First-principles data

GGA-PBEsol run on C3Si5 [Cm] finished: mean bond length between the C site and its 4 nearest neighbours = 1.887 Å
GGA-PBEsol run on monoclinic ordered Sn0.5Si0.5C4 [Cm, #8] finished: mean bond length between the C site and its 4 nearest neighbours = 1.710 Å
GGA-PBEsol run on monoclinic GeC3O8 [C2, #5] finished: mean bond length between the C site and its 4 nearest neighbours = 1.401 Å
GGA-PBEsol run on monoclinic SnC7 [Cm, #8] finished: mean bond length between the C site and its 4 nearest neighbours = 1.734 Å